{"formula": "cubic MgZrIrAl", "sg": "F-43m, #216", "xc": "DFT (r2SCAN)", "lattice constant a [Å]": 6.420}
{"formula": "ZrCuSn", "sg": "P31m", "case": "neutral Sn vacancy (6-fold site), 27-atom cell", "xc": "hybrid DFT (HSE06)", "density of states within about 0.4 eV of the Fermi level [states/eV per atom]": 0.381}
{"formula": "rhombohedral ordered Ba0.5Sr0.5SeO4", "sg": "R-3, #148", "case": "nitrogen dopant on an oxygen site (4-fold site), N doping level: 12.5%", "xc": "hybrid DFT (HSE06)", "theoretical gap between filled and empty levels [eV]": 2.620, "net spin moment of the cell [μB]": 1, "largest spin moment on one atom [μB]": 0.579}
{"formula": "CdZnS2", "sg": "P-4m2", "case": "(100) surface, 13.8 Å film", "xc": "DFT (LDA)", "electron affinity [eV]": 4.23}
{"formula": "monoclinic BaPdBiSb", "sg": "P21/m, #11", "case": "neutral barium-site vacancy, vs. pure elements, 32 atoms/cell", "xc": "DFT (r2SCAN)", "remark": "doubtful: it includes the strain energy of another functional's geometry", "formation energy [eV]": 3.54}
{"formula": "orthorhombic ditantalum silicide (Ta2Si)", "sg": "Pnma, #62", "case": "ruthenium dopant on a tantalum site (10-fold site), site fraction 1/16", "xc": "DFT (r2SCAN)", "lattice constant a [Å]": 6.747, "lattice constant b [Å]": 3.470, "lattice constant c [Å]": 8.217, "mean distance from the doped site to its 10 nearest neighbours [Å]": 2.769, "change in volume per atom [%]": -1.219}
{"formula": "MgScHfFe", "sg": "P4mm", "xc": "DFT (r2SCAN)", "volume [Å³ per atom]": 19.3}
{"formula": "hexagonal ZrCr3Mo3P4", "sg": "P-6m2, #187", "xc": "DFT (PBEsol)", "density of states within about 0.4 eV of the Fermi level [states/eV per atom]": 0.902, "spin polarisation near the Fermi level [%]": 18.41, "largest spin moment on one atom [μB]": 0.457, "energy of mixing from ZrCr6P4 and ZrMo6P4 in the P-6m2 structure [meV/atom]": 61.12}
{"formula": "orthorhombic TaRhZn2", "sg": "Cmm2, #35", "xc": "hybrid DFT (HSE06)", "density of states within about 0.4 eV of the Fermi level [states/eV per atom]": 0.249}
{"formula": "Mg2ZnSi", "sg": "Amm2", "xc": "HISS", "density of states within about 0.2 eV of the Fermi level [states/eV per atom]": 0.216, "mean Fermi velocity [10⁵ m/s]": 10.56}
{"formula": "monoclinic TlInF3 (010)", "sg": "C2/m, #12", "case": "slab thickness = 4.4 Å", "xc": "HISS", "electron affinity [eV]": 2.75}
{"formula": "trigonal CsAgSnCl6 (11-20)", "sg": "P312, #149", "case": "slab thickness = 13.6 Å", "xc": "DFT (PBEsol)", "surface energy [J/m²]": 0.17}
{"formula": "orthorhombic LuCuO3 (100)", "sg": "Pnma, #62", "case": "slab thickness = 6.1 Å", "xc": "r2SCAN+D3(BJ)-ATM", "electron affinity [eV]": 5.80}
{"formula": "triclinic ZnBi2F12", "sg": "P-1, #2", "case": "two-dimensional structure, thickness of 2 layers", "xc": "r2SCAN+D3(BJ)", "cleavage energy [J/m²]": 0.28}
{"formula": "Pd2GeO6", "case": "fluorine dopant on an oxygen site (next to 2 Ge and 1 Pd) in a sheet, site fraction 1/30", "xc": "DFT (r2SCAN)", "net spin moment of the cell [μB]": 1, "largest spin moment on one atom [μB]": 0.540}
{"formula": "monoclinic Ba2Sr6Ca (100)", "sg": "C2/m, #12", "case": "slab thickness = 6.2 Å", "xc": "MACE-MPA-0 (machine-learned potential)", "surface energy [J/m²]": 0.31}
{"formula": "monoclinic NbSn2PtTe7Se", "sg": "Pm, #6", "xc": "r2SCAN+D3(BJ)", "remark": "doubtful: the cell and its end members may not have kept one structure", "energy of mixing from NbSn2PtTe8 and NbSn2PtSe8 in the P2/m structure [meV/atom]": 6.540}
{"formula": "LiFeTi2O6", "sg": "R3", "case": "neutral Li-on-Ti antisite (6-fold site), 40-atom cell", "xc": "AM05", "remark": "not the ground state; doubtful: the moment doesn't fit the electron count, so bands are partly filled on this k-mesh", "theoretical widest gap near the Fermi level [eV]": 0.338, "theoretical gap between filled and empty levels [eV]": 0.000}
{"formula": "rhombohedral RuAgBi2O6", "sg": "R3, #146", "case": "neutral bismuth-site vacancy (site 2 of 2), vs. pure elements, 30 atoms/cell", "xc": "SevenNet-0 (machine-learned potential)", "formation energy [eV]": 3.35}
{"formula": "trigonal W3MoCrN5", "sg": "P3m1, #156", "case": "bismuth dopant on a molybdenum site, site fraction 1/4", "xc": "DFT (r2SCAN)", "density of states within about 0.4 eV of the Fermi level [states/eV per atom]": 0.380, "spin polarisation near the Fermi level [%]": 9.77, "net spin moment of the cell [μB]": 9.214, "largest spin moment on one atom [μB]": 2.427}
{"formula": "orthorhombic TaPt (010)", "sg": "Cmcm, #63", "case": "slab thickness = 10.4 Å", "xc": "DFT (r2SCAN)", "work function [eV]": 3.98}
{"formula": "orthorhombic Ag2CuAl4 (110)", "sg": "Imm2, #44", "case": "slab thickness = 11.3 Å", "xc": "DFT (r2SCAN)", "surface energy [J/m²]": 0.73}
{"formula": "tetragonal TiRu5Al4 (110)", "sg": "P4/mmm, #123", "case": "slab thickness = 8.5 Å", "xc": "DFT (r2SCAN)", "mean distance to the nearest neighbour [Å]": 2.566, "distance between the film's outermost nuclei [Å]": 6.402, "shortest distance between two atoms [Å]": 2.545}
{"formula": "SrRhNiGa2", "sg": "I-4m2", "case": "(100) surface, 4.1 Å film", "xc": "PBEsol+DMFT", "largest lasting moment of a d shell in the paramagnet [μB]": 0.099, "largest instantaneous moment of a d shell [μB]": 1.089, "mass enhancement of the quasiparticles": 1.191}